Calculated properties

- gaseous Rh(Me-amd)(cod), name: (1,5-cyclooctadiene)(N,N'-dimethylacetamidinato)rhodium: G0W0@ωB97X-D3(BJ)//ωB97X-D3(BJ) (remark: not checked against measurements) binding energy of the occupied level numbered 25 from the HOMO, degenerate sets counted once 19.2 eV, binding energy of the occupied level numbered 26 from the HOMO, degenerate sets counted once 20.9 eV, binding energy of the occupied level numbered 27 from the HOMO, degenerate sets counted once 21.1 eV, binding energy of the occupied level numbered 28 from the HOMO, degenerate sets counted once 21.8 eV, binding energy of the occupied level numbered 29 from the HOMO, degenerate sets counted once 22.7 eV, binding energy of the occupied level numbered 30 from the HOMO, degenerate sets counted once 23.7 eV
- a-In-Zn-O (cation ratio In:Zn = 5:1), O atom (bonded to 2 In and 2 Zn; 3.88 Å from the defect) at interstitial H (charge -1; as a hydroxyl; nearest metals Zn at 2.5 Å, In at 2.6 Å, In at 2.6 Å, In at 2.7 Å and In at 3.1 Å): LAK on r2SCAN geometries (remark: such values missed their lab check; a learned potential made the glass; it may ionize in a larger cell; metals trap two of the electrons, and in HSE06 such forms are almost never as stable as charge +1; includes a lasting rearrangement of the glass) ¹⁷O C_Q 3.41 MHz
- Ge on Hf's site near the interface of monoclinic HfO2(001) on amorphous SiO2, interface 2 + 0.5 Å into m-HfO$_{2}$, 7 oxygen neighbours: DFT-HSE06 (remark: one site in one model; this method missed its lab check) Fermi level above the monoclinic HfO$_{2}$ VBM at which charge states 0 and -2 have equal formation energy 4.17 eV, E$_{C}$(m-HfO$_{2}$) − E(0/-2) 1.51 eV, (0/-2) charge transition level above the VBM of amorphous SiO$_{2}$ 4.78 eV, E$_{CBM}$(a-SiO$_{2}$) − ε(0/-2) 2.69 eV
- amorphous 2:1:3 indium-gallium-zinc oxide, In atom (bonded to 6 O at 2.08 to 2.40 Å), non-defective cell, melt-quench realization 6: HSE06 on r2SCAN geometries (remark: such values missed their lab check, which had only other elements; a learned potential made the glass) C_Q(¹¹⁵In) 189 MHz
- the reaction CH3OH* → CH3* + OH* on Rh(111) precovered with 3.0 CH2CHCH2 per nm², 1.01 nm² cell: rev-vdW-DF2 (remark: this method missed its lab check on clean surfaces' barriers; a lower path, on which other bonds change too, may exist; it binds differently on the clean surface) TS energy shift, covered minus clean surface, gas-referenced 0.30 eV
- wurtzite aluminum nitride [P6$_{3}$mc], Zn substituting for Al paired with the H interstitial, spin-polarized, total moment 1 μB at charge state -1 and 0 μB at charge state -2: HISS (remark: one charge is never the lowest (negative U); the pair isn't bound at some charges; this method missed its lab check) (-/2-) thermodynamic transition level above the valence band edge 3.27 eV, (-/2-) thermodynamic transition level below the conduction band edge 3.35 eV
- ligand-exchange pathway from MoHF$_{5}$ + BH$_{3}$ to MoH$_{2}$F$_{4}$ + BH$_{2}$F in the gas phase: ωB97X-D3(BJ) length of the reacting Mo–F bond in the first reactant 1.83 Å, Mo-F Mayer BO (reacting bond, reactant 1) 0.94, atomic charge of Mo in the first reactant from Hirshfeld population analysis 1.06 e, internuclear distance of the reacting B–H bond in the second reactant 1.20 Å, Mayer bond index for the B-H bond that reacts in the second reactant 0.98, Hirshfeld charge on B in the second reactant 0.18 e
- diffusion of the interstitial C along the coincidence interface of tetragonal MoSi2(110) with Ti(0001), 4:9 interface supercell, azimuthal rotation 0.1°, misfit strain of 2.8% and 2.5% taken up by Ti: DFT-PBEsol (remark: the same calculation in r2SCAN missed its lab check; an idealized interface; the defect probably lies lower away from the interface) migration barrier along [-111] 1.35 eV, E$_{m}$ in the plane, perpendicular to [-111] 1.35 eV, lowest-direction migration energy relative to bulk 0.95 eV, migration barrier in the easiest direction minus the bulk's, plus the segregation energy -4.15 eV
- parallel bilayer of H-WTe2 on PtS2 in AbC AbA stacking, stacking sequence read from the bottom up, capital letters denote anions, lattice-matched by strain: rev-vdW-DF2 (remark: not checked against measurements; sensitive to the choice of valence shells) van der Waals gap (distance between facing atomic planes) 3.103 Å
- gaseous IrF5, name: iridium pentafluoride: binary-encounter-Bethe (BEB) theory on G0W0 levels//ωB97X-D3(BJ) (remark: not checked against measurements) total EI cross section (15 eV) 0.192 Å², total EI cross section (20 eV) 1.60 Å², total EI cross section (30 eV) 4.93 Å², total EI cross section (50 eV) 8.48 Å², total EI cross section (70 eV) 9.99 Å², total EI cross section (100 eV) 10.7 Å²
- Si-substituted GaP (F-43m, 1.56% Si occupancy on the Ga site, 3.9×10²⁰ cm⁻³), periodically repeated neutral dopants, lattice constants fixed at the undoped r2SCAN values, no SOC: LAK on r2SCAN geometries (remark: not checked against measurements; the sampled k-points may miss some valleys) Fermi level referenced to the CBM in the charged, jellium-compensated undoped cell with as many conduction electrons 0.138 eV
- ligand-exchange pathway from ZrCl$_{4}$ + GeH$_{4}$ to ZrHCl$_{3}$ + GeH$_{3}$Cl in the gas phase: PBE0-D3(BJ)//ωB97X-D3(BJ) (remark: not checked against measurements; the saddle lies below the separated products) enthalpy of activation at 298 K (singlet pathway, from separated reactants) 130.8 kJ mol⁻¹
- Sb substituting for Ta in amorphous Ir$_{45}$Ta$_{55}$, mean of the per-site values: DFT-r2SCAN (remark: a learned potential made the glass) Bader charge of Sb -0.24 e, Bader volume of Sb 18.5 Å³, m_Sb 0 μ_B, minimum interatomic distance to Sb 2.66 Å
- β-Ga2O3 [C2/m], Mo on Ga's site, charge 0, spin 3/2, on the Ga site with 6 O at a mean 2.00 Å, about Cs symmetry, nucleus: Mo with 6 O at 2.06 to 2.13 Å, part of the defect and with the most spin: DFT-HSE06 (remark: transition-metal guests' couplings missed their lab check; the orbital term is left out, and may be large) principal value of A(⁹⁵Mo) smallest in magnitude 86.5 MHz, ⁹⁵Mo hyperfine A-tensor eigenvalue with the middle absolute value 88.1 MHz, ⁹⁵Mo principal hyperfine coupling constant of largest magnitude 90.7 MHz, core contribution to the Fermi contact term of ⁹⁵Mo 16.9 MHz
- acetic acid adsorbed on hydroxylated monoclinic ZrO2(001), with 7.5 bridging OH per nm², coverage 0.93 per nm², reacted: split into C2H3O2 (on Zr) and H (on O), 1 O-H bond opened: RPBE-D3//r2SCAN+rVV10 (remark: not checked against measurements; other products may be lower) adsorption energy of the reacted state relative to the gas-phase molecule (negative if exothermic) -1.12 eV
- first transition state in the aqueous cleavage of the Sc-N bond of ScCl2(H2O)-NHSc(OH)2(H2O) (a cluster model of ScN) by H2O2 (keeping its O-O bond), 3 further explicit waters, etchant at 1 mol/L, a path on which the metal first binds the new group; at this point: Sc-O forms: B3LYP-D4/C-PCM Sc–N_LG distance (LG: leaving group) 2.213 Å, imaginary frequency magnitude 84 1/cm, interatomic distance r(Sc-O) for the developing bond 2.998 Å, ∠(forming bond, bond to LG) 69 degrees
- otherwise H-covered Ge(001)-2×1, reaction Cl* + H* → HCl(g) (recombinative desorption) at neighbouring atoms of two dimers in one row (Ge-Cl and Sn-H), 2.56 nm² cell: HSE06-D3(BJ)//r2SCAN+rVV10 (remark: not checked against measurements) energy of reaction to the separated products 1.95 eV
- amorphous InGaZnO$_{4}$ with a low mass density of 5.53 g cm⁻³, O atom (neighbours Zn at 1.92 Å (which has 4 O), Zn at 1.96 Å (4 O), Zn at 2.01 Å (4 O), Ga at 2.08 Å (5 O)), quenched, defect-free, sample ID 6, 1 eV broadening applied, energy calibrant: measured ZnO peak: LAK with a full core hole on r2SCAN geometries (remark: not checked against measurements; a learned potential made the glass) absolute height of the 1st of 4 peaks in the oxygen K-edge absorption spectrum 1.11 Mb, O K-edge XANES peak height (absolute cross section, 2nd of 4 peaks) 0.68 Mb, O K-edge XAS peak height (absolute cross section, 3rd of 4 peaks) 0.73 Mb, O K-edge XAS peak cross-section (peak 4 of 4) 0.50 Mb
- initially bare α-MoO3(010), after replacing 7.0 O per nm² by S, reaction O(surface) + H2S(g) → S(surface) + H2O(g), 1.29 nm² slab cell: rev-vdW-DF2//r2SCAN+rVV10 (remark: not checked against measurements; the slab may be too thin) mean energy of reaction for building up this coverage from zero -0.15 eV, mean reaction energy between 5.4 nm⁻² and this coverage -0.15 eV
- Sn substituting for W in amorphous W$_{39}$Si$_{23}$N$_{38}$, mean of the per-site values: DFT-r2SCAN (remark: not checked against measurements; a learned potential made the glass; some hops end in hardly any well; only 1 site gave a value; sites were chosen for an easy hop of the host's atom) Q − Q$_{self}$ for the vacancy hop, with W as the self-diffusing atom (barrier difference less binding) -0.15 eV
- bare Cu(111), band of the bend of CH bonded to two C and Cu (mixed with the bend of CH bonded to two C; the 2nd highest in wavenumber of 8 such; one mode per cell) at the reacting site after the step RuCp2 → Ru(C5H5)* + C5H5*, 0.9 nm² cell: DFT-PBEsol (remark: not checked against measurements; the product may have lower forms) IR intensity per cell with the field normal to the surface 0.0 km/mol
- ZB gallium(III) arsenide, O substituting for As paired with Si substituting for As, charge -1, spin 1/2, about C1 symmetry, nucleus: As with 4 Ga at 2.44 to 2.46 Å, 2.46 Å from the atom with the most spin: PBEsol on HSE06 geometries (remark: this charge is never the stable one; the isotropic part lacks core polarization; in a test radical the isotropic part was over 25% off the all-electron value) A$_{iso}$(⁷⁵As) 71.2 MHz, axial component T of the As-75 hyperfine tensor (A∥ = a$_{iso}$ + 2T) 12.8 MHz
- cubic Y2O3 [Ia-3], Sn on Y's site, charge -2, spin 1/2, on the Y site with 6 O at a mean 2.28 Å, about C3 symmetry: DD-PBE0 on HSE06 geometries (remark: this charge is never the stable one) total net spin on oxygen atoms 0.37 electrons, total net spin on tin atoms 0.43 electrons, total net spin on yttrium atoms 0.20 electrons
- monoclinic hafnium dioxide [P2$_{1}$/c], Os substituting for Hf, charge -1, spin 1/2, about C1 symmetry, nucleus: O with 3 Hf at 2.12 to 2.26 Å and 1 Os at 2.18 Å, 2.18 Å from the atom with the most spin: PBEsol on HSE06 geometries ¹⁷O Fermi contact term -8.81 MHz, uniaxial hyperfine constant b of the oxygen-17 nucleus (A∥ = a + 2b) -3.84 MHz, ¹⁷O NQCC -2.64 MHz, Voronoi spin population of the atom 0.024 electrons
- two-layer PtSSe on PtSe$_{2}$ heterostructure in the AbC BaC stacking, with S-Pt-Se sequence from the bottom in the top layer, stacking sequence read from the bottom up, capital letters denote anions, lattice-matched by strain: r2SCAN+rVV10 (remark: not checked against measurements) valence band edge E$_{v}$ relative to the upper vacuum level (at fractional position 0.24 along the line from Γ to K) -5.122 eV, layer 1 contribution to the VBM (layers counted from the bottom) 59 %, layer 2 contribution to the VBM (layers counted from the bottom) 41 %, E$_{CBM}$ − E$_{vac}$(top) at 0.50 of the way from Γ to M -4.292 eV, CBM weight on layer 1 from the bottom 29 %, CBM weight on layer 2 from the bottom 71 %
- wurtzite AlN with Ca on 8.33% of the cation sites and Hf on 8.33% of the cation sites, (0001) film at 0% biaxial strain, one quasi-random Al40Ca4Hf4N48 cell, uniform polarization reversal through the layered hexagonal structure: DFT-PBEsol (remark: the same calculation in r2SCAN+rVV10 missed its lab check; real films switch at far lower fields) homogeneous-switching coercive field from the path's steepest slope, forward 28.5 MV/cm, E$_{c}$ (intrinsic, max. path slope, backward) 26.9 MV/cm
- α-cristobalite SiO$_{2}$(101) slab with a surface concentration of 4.9 F atoms per nm², ligand transfer F* + HBr → Br* + HF, which hands Br to a top Si atom (originally bonded to 3 O and 1 F), 1.63 nm² slab cell: r2SCAN+rVV10 Bader charge on the reacting Si atom in the transition state 3.27 e, Bader charge on the reacting F atom in the transition state -0.79 e, Bader charge on the reacting H atom in the transition state 0.58 e, Bader charge on the reacting Br atom in the transition state -0.54 e
- gas-phase conversion of GeH$_{3}$OCH$_{3}$ to GeH$_{2}$(OCH$_{3}$)$_{2}$ via protonolysis by CH$_{3}$OH with release of H$_{2}$: ωB97X-D3(BJ) length of the reacting Ge–H bond in the first reactant 1.54 Å, Ge-H Mayer BO (reacting bond, reactant 1) 0.94, atomic charge of Ge in the first reactant from Hirshfeld population analysis 0.38 e, internuclear distance of the reacting H–O bond in the second reactant 0.96 Å, Mayer bond index for the H-O bond that reacts in the second reactant 0.98
- β-phase Si$_{3}$N$_{4}$ (0001) surface with areal densities of 6.0 NH$_{2}$/nm² and 6.0 NH/nm², band of the antisymmetric N-H stretch of NH2 bonded to Hf (one mode per cell) at the reacting site before the step N-HfCl2(NH2)* + NH3 → N-HfCl(NH2)2* + HCl (earlier: HfCl4 binds at N-H and loses Cl as HCl, then NH3 replaces the grafted group's Cl with NH2, releasing HCl), 1.5 nm² per periodic cell: r2SCAN+rVV10 bond length averaged over the stretching bonds 1.017 Å, interatomic force constant along the bond axis, from the Cartesian Hessian 40.2 eV/Å²
- regular As-As bond near the Al$_{2}$O$_{3}$/As-terminated In$_{0.5}$Ga$_{0.5}$As(001) interface, 1.2 Å into the In0.5Ga0.5As from interface 1, the upper As-terminated (001) face of In0.5Ga0.5As against Al2O3, total charge 0, reaction: among the atoms of As-As + NH3, a step that breaks As-Al, O-Al and N-H and forms As-H: HISS (remark: one path at one site in one model; a more direct path may be much lower; not checked against measurements) relative energy of the transition state (zero: separated neutral site and NH$_{3}$ gas molecule) 1.07 eV
- amorphous 1:1:4 indium-gallium-zinc oxide, Ga atom (bonded to 4 O; 3.16 Å from the defect) at an O vacancy holding one H (charge +1; as H on metal; the missing O was bonded to 1 In, 1 Ga and 2 Zn; nearest metals Ga at 1.8 Å, Zn at 2.0 Å, In at 2.5 Å, Zn at 2.6 Å and Ga at 3.2 Å): DFT-r2SCAN (remark: such values missed their lab check; a learned potential made the glass) C_Q (e²qQ/h) of ⁷¹Ga -9.0 MHz, electric field gradient asymmetry parameter 0.58
- an extra In atom in amorphous Ga2O3, charge +1, Fermi level at mid-gap, mean over cells' lowest sites: DD-PBE0 on r2SCAN geometries (remark: not checked against measurements; a learned potential made the glass; charge or spin leaves the guest in some cells; an electronic state is unsure; this method may prefer other sites) E$_{sol}$ (ref. free In atom) -2.82 eV